Compound  Case  Theory  Remark  log₁₀[P/(mol m⁻¹ s⁻¹ Pa⁻¹)] (that cell, dilute gas, 25 °C)  log₁₀[P/(mol m⁻¹ s⁻¹ Pa⁻¹)] (that cell, dilute gas, 200 °C)  log₁₀[P/(mol m⁻¹ s⁻¹ Pa⁻¹)] (that cell, dilute gas, 400 °C)  log₁₀[P/(mol m⁻¹ s⁻¹ Pa⁻¹)] (that cell, dilute gas, 900 °C)
a-CaMgSi$_2$O$_6$  one triplet O2 molecule, at one cell's bottleneck, centred 1.91 Å from the nearest atom of the undisturbed glass, closest contact O to Mg 2.16 Å  transition-state theory on r²SCAN+rVV10  not checked against measurements; a learned potential made the glass; bonds of the glass change; the search can miss sites where the gas takes an electron or reacts; what the saddle joins is unconfirmed; one of the path's saddles is unconfirmed, so the barrier may be too low; the top is approximate, as no saddle converged; uncertain by an order of magnitude or more; a real film may be far more permeable  -41.6  -31.9  -26.9  -21.8